Bi17W3O34 in P1 by r2SCAN+U => mean Bader charge on bismuth atoms 1.93 e, mean Bader charge on tungsten atoms 3.02 e, mean Bader charge on oxygen atoms -1.23 e